According to r²SCAN+rVV10, lead cobalt telluride (Pb15CoTe24) (P1) has a K0 of 29 GPa. At the r²SCAN+rVV10 level, TiZr4SiSb2 (I4/mcm) shows a K0 of 130 GPa. According to r²SCAN+rVV10, the (110) surface of Na2SnSe3 (Cc) has a surface energy of 0.32 J/m². According to HSEsol, MnInAlSe4 (I-4) has a computed min. direct gap of 2.55 eV, a density ρ of 4.63 g/cm³ and a formation energy with respect to competing phases of -3 meV per atom. According to RPBE, the (0001) surface of Ta5Si3N (P63/mcm) has an adsorption energy of CO calculated with the RPBE functional of -1.73 eV. According to r²SCAN+D4, the (0001) surface of Bi2SeS2 (R-3m) has a surface energy of 0.12 J/m². According to r2SCAN, titanium gallium antimonide (Ti6GaSb) (Pm-3) has a density ρ of 5.83 g/cm³, a formation energy with respect to competing phases of 18 meV per atom, an atomization energy per atom of 4.56 eV atom⁻¹ and an electronic DOS g(EF) of 0.97 per eV per atom. According to r²SCAN+U, a (021) slab of CuAs2O6 (C2/m) has a surface energy of 0.86 J/m². According to r²SCAN+D4, tantalum platinum telluride (TaPtTe5) (Pmma) has a net spin moment of 0.00 Bohr magnetons per atom. According to a learned potential, on slabs that it relaxed and DFT didn't, barium iridium oxide (Ba8IrO2) (C2/m) has a Wulff-averaged surface energy from slabs optimized by a machine learning interatomic potential without DFT relaxation of 0.31 J/m², a Wulff area fraction of the main facet family from slabs relaxed with a machine-learning potential but not with DFT of 43 %, an equilibrium morphology flatness from MLFF-optimised slabs without DFT re-optimisation of 1.323, an elongation of the equilibrium crystal shape from slabs relaxed with a machine-learned potential rather than DFT of 1.13 and a sphericity Ψ of the Wulff construction from slabs optimized with a machine-learned interatomic potential and not with DFT of 0.90. At the r²SCANh level, cesium bismuth antimonide (Cs2BiSb2) (Fmmm) shows an enthalpy of formation of -0.49 eV atom⁻¹. According to r2SCAN, the (10-13) surface of SrPdSi (P63/mmc) has a surface energy of 0.92 J/m². At the r2SCAN level, gadolinium indium silicide (Gd3InSi) (Cmmm) shows a shear modulus G of 37 GPa and an E of 93 GPa. According to r2SCAN, HgNi3O6 (C2/m) (remark: the magnetic order is undecided) has a net spin moment of 0.00 Bohr magnetons per atom. According to r²SCAN with spin-orbit coupling, by independent particles and with the shift to HSE06's gap, Ag3CuIr4(SO4)8 (C2/m) (gap: HSE06, wavelength: 589, thickness: 500) has a spread of the absorption onset energy E_onset between polarisations (with SOC) of 0.11 eV, a linear absorption coefficient at a wavelength of 589 nm including spin-orbit effects of 0 per μm, a maximum theoretical photovoltaic efficiency of a 500 nm thick absorber layer including spin-orbit coupling of 8.4 % and an ε∞ (IPA+SOC) of 3.50. According to r2SCAN, Zr5O2N5 (C2/m) has a shear modulus G of 128 GPa and an E of 326 GPa.